We ran r²SCAN on Zr3V5Si in C2/m and found that its shear modulus is 33 GPa and its Young's modulus is 90 GPa. When the (211) surface of (As2)(As4S4) in P-4m2, No. 115 is calculated with r2SCAN+rVV10, the surface energy is 0.09 J/m2. We ran r2SCAN+rVV10 on a (001)-oriented MgGaAl2 surface in P4/mmm, No. 123 and found that its surface energy is 0.88 J/m2. When Pb2HfTiO6 in R3 is calculated with r²SCAN, the energy of formation is -2.64 eV/atom. When YGaN2 in Pbca is calculated with r²SCAN, the net moment is 0.00 μB/atom. We ran strained cells' stresses (r2SCAN) on Mg3Sb2 in I-42d, No. 122 (temperature: 900, bands: hse06, carriers: holes, doping: 19) and found that its longitudinal modulus, as AMSET was given it is 70 GPa. We ran r²SCAN on a (041)-oriented Co7Ni8Ga surface in Cmmm, No. 65 and found that its work function is 4.91 eV. We ran Boltzmann equation in PET-MAD, on a structure that the potential relaxed and DFT didn't on Zn4PdAu2O8 in Pmmm, No. 47 (temperature: 300) and found that its share of the lattice thermal conductivity that is tunnelling between modes at 300 K by the Boltzmann equation in a learned potential is 2.10 %, its share of the heat-carrying phonons' scattering that is by four-phonon collisions at 300 K by the Boltzmann equation in a learned potential is 16.6 %, its free path beyond which half of the heat is carried at 300 K by the Boltzmann equation in a learned potential is 34.4 nm, its lattice thermal conductivity along a at 300 K by the Boltzmann equation in a learned potential is 18.15 W/(m K), its lattice thermal conductivity along b at 300 K by the Boltzmann equation in a learned potential is 5.19 W/(m K) and its lattice thermal conductivity along c at 300 K by the Boltzmann equation in a learned potential is 6.50 W/(m K). We ran r2SCAN+rVV10 on BeInAlS4 in I-4 and found that its calculated least direct gap is 3.06 eV. We ran r²SCAN on Mg3InN in Pm-3m, No. 221 and found that its density is 4.04 g/cm³, its energy above competing phases is 99 meV/atom, its cohesive energy is 2.89 eV/atom and its states at Fermi level is 0.26 per eV per atom. We ran r²SCAN on B3 MgO and found that its energy of formation is -2.82 eV/atom. In experiments on MgO (Fm-3m), the formation enthalpy is -601.6 kJ/mol (298 K, microcrystal). We ran r2SCAN+DMFT at 600 K with no U on the anions, paramagnetic, at long wavelengths on trirutile V2WO6 (double counting: following, bands: r2scan, kelvin: 600, wavelength: 633) and found that its long-wave refractive index by DMFT is 3.13.